Simulation summary

r2SCAN+rVV10 run on film of orthorhombic LaOS(201) on SnSe(010) (Cmcm) finished: ideal work of separation = 0.57 J/m², smallest cross-interface atomic separation = 2.14 Å, dipole-induced potential shift at the interface = -0.76 eV
r2SCAN+rVV10 run on Ca(111) on C-ended W2C(110) (ζ-Fe2N structure) finished: ideal work of separation = 2.72 J/m², Wad (capped at 2γ_metal) = 1.12 J/m², wetting angle θ = 0 °, equilibrium interfacial distance d0 = 1.70 Å
r2SCAN+rVV10 run on P42/mnm TaO2(100) on Pnma LaAsTe(001) (remark: this method failed a lab check: work of separation) finished: ideal work of separation = 1.12 J/m²
r2SCAN+rVV10 run on Fm-3m Co2FeAl(110) on F-43m BP(110) (remark: this method failed a lab check: work of separation) finished: ideal work of separation = 2.94 J/m²
r2SCAN+rVV10 run on Pm-3m TbMg(111) on I4/mcm V5Si3(101) finished: ideal work of separation = 3.21 J/m², smallest cross-interface atomic separation = 2.58 Å, contact potential difference V_CPD = -1.60 eV
r2SCAN+rVV10 run on film of hexagonal TaSi2(10-11) on orthorhombic Ca2Si(001) (remark: this method failed a lab check: work of separation) finished: ideal work of separation = 2.05 J/m²
r2SCAN+rVV10 run on film of rhombohedral PdCoO2(0001) on tetragonal La2Pd2O5(110) (remark: this method failed a lab check: work of separation) finished: ideal work of separation = 2.34 J/m²
r2SCAN+rVV10 run on film of cubic ZrN(100) on rhombohedral NaLuS2(0001) (remark: this method failed a lab check: work of separation) finished: ideal work of separation = 0.55 J/m²